DFT results

According to EV93, PrNiSi in P4/nmm has a density of states within about 0.2 eV of the Fermi level of 2.461 states/eV per atom, a spin polarisation near the Fermi level of 76.46 % and a largest spin moment on one atom of 2.010 μB.